Calculated properties

compound & space group & system & method & C$_{44}$ [GPa] & Voigt-Reuss-Hill Poisson ratio ν$_{VRH}$ & longitudinal sound speed in the polycrystalline material [km/s] & shear sound speed (polycrystalline) [km/s] & Θ$_D$ (elastic) [K] \\
\hline
CuPt$_3$Au$_3$In$_3$ & P3m1, trigonal & - & PET-OMat-S (machine-learned potential) & 18.52 & 0.413 & 3.239 & 1.247 & 156.7 \\
Ca$_3$Al$_3$Si$_2$TaO$_{14}$ & P321, trigonal & - & MACE-MPA-0 (machine-learned potential) & 41.64 & 0.312 & 6.388 & 3.338 & 481.1 \\
Ni$_5$Pd & P4/mmm, tetragonal & - & EAM (force field) & 96.57 & 0.316 & 5.156 & 2.674 & 393.1 \\
HfFeIr$_2$Co$_2$Al$_2$ & P$\bar{4}$m2, tetragonal & - & MACE-MPA-0 (machine-learned potential) & 114.8 & 0.345 & 5.080 & 2.469 & 343.8 \\
Al$_6$P$_3$AsSb$_2$ & P3m1, trigonal & with the lattice vectors of Ga$_6$P$_3$AsSb$_2$ & PET-MAD-S 1.6 (machine-learned potential) & 34.17 & 0.273 & 5.934 & 3.314 & 384.1 \\
RbInAsH & P6$_3$mc, hexagonal & - & MACE-MPA-0+D3(BJ) (machine-learned potential) & 18.71 & 0.262 & 3.435 & 1.952 & 218.0 \\
Cr$_3$Mn$_4$ & I4/mmm, tetragonal & - & PET-OMat-S (machine-learned potential) & 104.3 & 0.176 & 5.583 & 3.499 & 512.0 \\
Li2SrSe2 & P-3m1 & - & MACE-MPA-0+D3(BJ) (machine-learned potential) & 28.51 & 0.234 & 4.511 & 2.658 & 310.5 \\
Cs3SF & Pm-3m & - & WC & 6.03 & 0.295 & 2.788 & 1.502 & 153.1 \\
V3Ir3Ge2Si & P-62m & - & PET-OMat-S (machine-learned potential) & 83.30 & 0.298 & 5.093 & 2.729 & 370.7 \\
tetragonal Ag₂MgSiTe₄ & I4̄ & - & PET-OMat-S (machine-learned potential) & 19.79 & 0.334 & 3.386 & 1.692 & 178.1 \\
Fe$_2$NiB$_3$ & R32, rhombohedral & with the lattice vectors of Fe$_2$RuB$_3$ & PET-OMat-S (machine-learned potential) & 147.4 & 0.358 & 6.272 & 2.949 & 477.8 \\